Computed values

crystal	symmetry	functional	average atomic basin volume of copper from Bader analysis [Å^3]	average atomic basin volume of zinc from Bader analysis [Å^3]	average atomic basin volume of fluorine from Bader analysis [Å^3]
CuZn2F6	Pnnm	r2SCAN+U	8.8	8.8	13.7